First-principles data

Formula & System & Theory & Remark & Thermochemical reaction threshold ΔE(0 K) [eV] \\
\hline
gas-phase dissociative electron attachment e⁻ + InMe2Et → InMeEt⁻ + CH3 & - & ωB97M-V//ωB97X-D3(BJ) & not checked against measurements & 1.47 \\
dissociative electron capture by gaseous MoI5 to give MoI4⁻ and atomic iodine & - & ωB97M-V//ωB97X-D3(BJ) & not checked against measurements; unsure, as CCSD(T) disagrees & -2.92 \\
formation of the SiF(OH)⁺/O⁻ ion pair in electron collisions with free SiOF(OH) molecules & - & ωB97M-V//ωB97X-D3(BJ) & not checked against measurements & 13.80 \\
gas-phase dissociative ionization e⁻ + GaMePh → GaMe + Ph⁺ + 2 e⁻ & - & r²SCAN-D4//ωB97X-D3(BJ) & not checked against measurements & 10.09 \\
dissociative electron capture by gaseous C3F6 to give CF3CCF2 + F⁻ & parent molecule: hexafluoropropene & ωB97M-V//ωB97X-D3(BJ) & not checked against measurements & 1.83 \\
the gas-phase dissociative ionization e⁻ + CHF2CH2 → CHF2 + CH2⁺ + 2 e⁻ & parent molecule: 2,2-difluoroethyl radical & B2GP-PLYP-D3(BJ)//ωB97X-D3(BJ) & not checked against measurements & 14.57 \\
the gas-phase dissociative ionization e⁻ + Ge(OH)(acac) → Ge(acac)⁺ + OH + 2 e⁻ & acac: acetylacetonato & PBE0-D3(BJ)//ωB97X-D3(BJ) & not checked against measurements & 9.74 \\
reaction ZrBr3(g) + e⁻ → ZrBr2⁺(g) + Br(g) + 2e⁻ & - & r²SCAN-D4//ωB97X-D3(BJ) & not checked against measurements & 11.72 \\
electron-induced cleavage of a free AsH2(NH2) molecule into neutral AsH2, the NH2⁺ fragment ion and 2 outgoing electrons & - & r²SCAN-D4//ωB97X-D3(BJ) & not checked against measurements & 13.59 \\
gas-phase ion-pair formation e⁻ + MoCpH(CO) → MoCpH⁻ + CO⁺ + e⁻ & - & PBE0-D3(BJ)//ωB97X-D3(BJ) & not checked against measurements & 15.04 \\
reaction ZrOCl(g) + e⁻ → ZrCl⁺(g) + O(g) + 2e⁻ & - & B2GP-PLYP-D3(BJ)//ωB97X-D3(BJ) & not checked against measurements & 14.53 \\
the gas-phase ion-pair formation e⁻ + MoI2 → MoI⁺ + I⁻ + e⁻ & - & CCSD(T)//ωB97X-D3(BJ) & not checked against measurements & 7.38 \\
gas-phase dissociative ionization e⁻ + Si(OMe)3 → Si(OMe)2⁺ + OCH3 + 2 e⁻ & - & ωB97M-V//ωB97X-D3(BJ) & not checked against measurements & 11.20 \\
the gas-phase dissociative electron attachment e⁻ + As(tBu)Cl2 → AsCl2 + tBu⁻ & - & PBE0-D3(BJ)//ωB97X-D3(BJ) & not checked against measurements & 2.59 \\
the gas-phase dissociative electron attachment e⁻ + CBr → C⁻ + Br & - & r²SCAN-D4//ωB97X-D3(BJ) & not checked against measurements & 2.11 \\
Cl atom loss on electron ionization of gaseous MoH2Cl leaving a rearranged MoH2⁺ cation and 2 free electrons & - & r²SCAN-D4//ωB97X-D3(BJ) & not checked against measurements & 11.34 \\
gas-phase dissociative electron attachment e⁻ + ReO(NMe2) → ReO + NMe2⁻ & - & r²SCAN-D4//ωB97X-D3(BJ) & not checked against measurements; a ground state's spin is unsure; lacks the spin-orbit correction & 3.62 \\
the gas-phase dissociative electron attachment e⁻ + BMe2(OH) → BMe(OH)⁻ + CH3 & - & PBE0-D3(BJ)//ωB97X-D3(BJ) & not checked against measurements & 4.29 \\
the gas-phase dissociative electron attachment e⁻ + AlCl2(PH3) → AlCl2⁻ + PH3 & - & PBE0-D3(BJ)//ωB97X-D3(BJ) & not checked against measurements & -1.61 \\
gas-phase dissociative ionization e⁻ + SiF4(NHMe2) → SiF3(NHMe2) + F⁺ + 2 e⁻ & - & ωB97M-V//ωB97X-D3(BJ) & not checked against measurements & 24.28 \\
gas-phase dissociative electron attachment e⁻ + CoMe(CO)2 → CoMe(CO)⁻ + CO & - & ωB97M-V//ωB97X-D3(BJ) & not checked against measurements; spin-contaminated & -0.29 \\
gas-phase dissociative electron attachment e⁻ + Zr(NH2)(NMe2) → Zr(NH2)⁻ + NMe2 & - & r²SCAN-D4//ωB97X-D3(BJ) & not checked against measurements; a ground state's spin is unsure & 3.20 \\
gas-phase ion-pair formation e⁻ + Zr(OiPr)2 → Zr(OiPr)⁺ + OiPr⁻ + e⁻ & - & r²SCAN-D4//ωB97X-D3(BJ) & not checked against measurements; a ground state's spin is unsure & 8.89 \\
the gas-phase ion-pair formation e⁻ + SiMe3(NHMe) → SiMe2(NHMe)⁺ + CH3⁻ + e⁻ & - & CCSD(T)//ωB97X-D3(BJ) & not checked against measurements & 9.36 \\
gas-phase dissociative ionization e⁻ + Fe(CO)3(SMe2) → Fe(CO)3⁺ + Me2S + 2 e⁻ & - & PBE0-D3(BJ)//ωB97X-D3(BJ) & not checked against measurements; a ground state's spin is unsure & 8.33 \\
process MnO2(g) + e⁻ → MnO(g) + O⁺(g) + 2e⁻ & - & PBE0-D3(BJ)//ωB97X-D3(BJ) & not checked against measurements & 17.68 \\
gas-phase dissociative electron attachment e⁻ + Ga(CH2Ph)Cl2 → GaCl2 + CH2Ph⁻ & - & r²SCAN-D4//ωB97X-D3(BJ) & not checked against measurements & 1.61 \\
formation of the NbBr3⁺/O⁻ ion pair in electron collisions with free NbOBr3 molecules & - & CCSD(T)//ωB97X-D3(BJ) & not checked against measurements; some of this molecule's thresholds have a large triples correction & 13.97 \\
dissociative electron capture by gaseous SiCl3(NSi2H6) to give SiCl2(NSi2H6)⁻ and atomic chlorine & - & ωB97M-V//ωB97X-D3(BJ) & not checked against measurements & 2.10 \\
gas-phase dissociative electron attachment e⁻ + Ta(NtBu)(NEt2)3 → Ta(NtBu)(NEt2)2 + NEt2⁻ & - & r²SCAN-D4//ωB97X-D3(BJ) & not checked against measurements & 3.11 \\
reaction O3(g) + e⁻ → O2⁺(g) + O(g) + 2e⁻ & parent molecule: ozone & PBE0-D3(BJ)//ωB97X-D3(BJ) & - & 13.09 \\
gas-phase ion-pair formation e⁻ + Htfac → CF3C(OH)CHCO⁻ (rearranged) + CH3⁺ + e⁻ & parent molecule: trifluoroacetylacetone (enol) & B2GP-PLYP-D3(BJ)//ωB97X-D3(BJ) & not checked against measurements & 9.97 \\